First-principles data

| formula | system | theory | remark | result |
|---|---|---|---|---|
| a-InGaZnO₄ (cooling rate 270 K/ps) | Ga atom (bonded to 4 O; to 5 O without the defect; 3.12 Å from the defect) at an O vacancy (charge +2; the missing O was bonded to 1 In, 1 Ga and 1 Zn; nearest metals Zn at 2.1 Å, In at 2.5 Å, Ga at 3.0 Å, Ga at 3.1 Å and Ga at 3.5 Å) | DFT (r2SCAN) | such values missed their lab check; a learned potential made the glass; the sign means little, as η is near 1 | ⁷¹Ga NMR quadrupolar coupling parameter C_Q -19.6 MHz; η_Q 0.93 |
| non-crystalline In-Ga oxide of metal composition In:Ga = 3:1 | Ga atom (bonded to 4 O; 3.24 Å from the defect) at an O vacancy holding one H (charge +1; as H on metal; the missing O was bonded to 1 In and 2 Ga; nearest metals Ga at 1.8 Å, Ga at 2.2 Å, In at 2.3 Å, In at 3.2 Å and Ga at 3.2 Å) | DFT (r2SCAN) | such values missed their lab check; a learned potential made the glass | ⁷¹Ga NMR quadrupolar coupling parameter C_Q 20.4 MHz; η_Q 0.43 |
| a-In–Ga–Zn–O with cation ratio In:Ga:Zn = 1:3:2 | Ga atom (neighbours O at 1.83, 1.83, 1.83 and 1.89 Å; nearest metal Zn at 2.82 Å; 3.97 Å from the defect) at interstitial H (charge +1; as a hydroxyl; nearest metals Zn at 2.2 Å, Zn at 2.4 Å, Ga at 2.4 Å, Zn at 2.5 Å and Zn at 2.5 Å) | LAK on r2SCAN geometries | such values missed their lab check; a learned potential made the glass | ⁷¹Ga NMR quadrupolar coupling parameter C_Q 10.3 MHz; η_Q 0.39 |
| amorphous Ga₂O₃ (a-Ga₂O₃) | Ga atom (bonded to 5 O; 3.00 Å from the defect) at interstitial H (charge -1; as H on metal; nearest metals Ga at 1.5 Å, Ga at 2.3 Å, Ga at 3.0 Å, Ga at 3.4 Å and Ga at 3.5 Å) | LAK on r2SCAN geometries | such values missed their lab check; a learned potential made the glass; usually not the lowest form at this charge; includes a lasting rearrangement of the glass | ⁷¹Ga NMR quadrupolar coupling parameter C_Q 5.8 MHz |
| non-crystalline In-Ga oxide of metal composition In:Ga = 1:1 | Ga atom (bonded to 4 O at 1.83 to 1.88 Å), melt-quench model no. 3, without defects | DFT (r2SCAN) | such values missed their lab check; a learned potential made the glass | ⁷¹Ga NMR quadrupolar coupling parameter C_Q 6.6 MHz; η_Q 0.52 |
| a-In–Ga–Zn–O with cation ratio In:Ga:Zn = 1:4:1 | Ga atom (bonded to 4 O; to 5 O without the defect; 2.05 Å from the defect) at an O vacancy (charge +2; the missing O was bonded to 3 Ga; nearest metals Ga at 2.0 Å, Ga at 2.1 Å, Ga at 2.2 Å, Ga at 2.9 Å and Ga at 3.5 Å) | LAK on r2SCAN geometries | such values missed their lab check; a learned potential made the glass; includes a lasting rearrangement of the glass; the sign means little, as η is near 1 | ⁷¹Ga NMR quadrupolar coupling parameter C_Q 20.0 MHz |
| amorphous Ga-Zn oxide (Ga:Zn = 1:1) | Ga atom (with a share of the trapped electrons; neighbours O at 1.86, 1.87 and 1.88 Å; nearest metal Ga at 2.51 Å; 1.59 Å from the defect) at an O vacancy (charge 0; the missing O was bonded to 2 Ga and 2 Zn; nearest metals Ga at 1.4 Å, Ga at 1.6 Å, Zn at 2.3 Å, Zn at 2.8 Å and Zn at 2.9 Å) | HSE06 on r2SCAN geometries | such values missed their lab check; a learned potential made the glass | ⁷¹Ga NMR quadrupolar coupling parameter C_Q 16.9 MHz; η_Q 0.78 |
| non-crystalline In-Ga oxide of metal composition In:Ga = 2:1 | Ga atom (bonded to 5 O at 1.83 to 2.05 Å), melt-quench model no. 1, without defects | HSE06 on r2SCAN geometries | such values missed their lab check; a learned potential made the glass; the sign means little, as η is near 1 | ⁷¹Ga NMR quadrupolar coupling parameter C_Q 13.6 MHz |
| a-In–Ga–Zn–O with cation ratio In:Ga:Zn = 4:1:1 | Ga atom (bonded to 4 O; to 5 O without the defect; 2.87 Å from the defect) at an O vacancy holding one H (charge +1; as H on metal; the missing O was bonded to 2 In and 1 Ga; nearest metals In at 2.0 Å, In at 2.2 Å, Ga at 2.9 Å, In at 3.3 Å and In at 3.9 Å) | HSE06 on r2SCAN geometries | such values missed their lab check; a learned potential made the glass; includes a lasting rearrangement of the glass | ⁷¹Ga NMR quadrupolar coupling parameter C_Q -26.2 MHz |
| amorphous In-Ga-Zn oxide (In:Ga:Zn = 4:2:3) | Ga atom (neighbours O at 1.82, 1.84 and 1.96 Å; H at 1.59 Å; nearest metal In at 3.20 Å; 1.59 Å from the defect) at an O vacancy holding two H (charge +2; as one H on metal and a hydroxyl; the missing O was bonded to 2 In and 2 Ga; nearest metals Ga at 1.8 Å, Ga at 2.2 Å, In at 2.4 Å, In at 2.5 Å and Zn at 3.5 Å) | LAK on r2SCAN geometries | such values missed their lab check; a learned potential made the glass | ⁷¹Ga NMR quadrupolar coupling parameter C_Q 26.4 MHz; η_Q 0.46 |
| non-crystalline Ga-Zn oxide of metal composition Ga:Zn = 2:1 | Ga atom (bonded to 4 O; 3.94 Å from the defect) at an O vacancy holding one H (charge +1; as H on metal; the missing O was bonded to 3 Ga; nearest metals Ga at 1.8 Å, Ga at 2.0 Å, Ga at 2.3 Å, Ga at 3.3 Å and Zn at 3.4 Å) | LAK on r2SCAN geometries | such values missed their lab check; a learned potential made the glass | ⁷¹Ga NMR quadrupolar coupling parameter C_Q 11.7 MHz |
| a-In–Ga–Zn–O with cation ratio In:Ga:Zn = 2:1:1 | Ga atom (bonded to 4 O; 3.00 Å from the defect) at an O vacancy holding one H (charge -1; as H on metal; the missing O was bonded to 3 In and 1 Ga; nearest metals In at 1.8 Å, In at 2.4 Å, Ga at 2.6 Å, In at 3.5 Å and In at 3.6 Å) | HSE06 on r2SCAN geometries | such values missed their lab check; a learned potential made the glass; it may ionize in a larger cell; metals trap two of the electrons, and in HSE06 such forms are almost never as stable as charge +1; includes a lasting rearrangement of the glass | ⁷¹Ga NMR quadrupolar coupling parameter C_Q 26.1 MHz |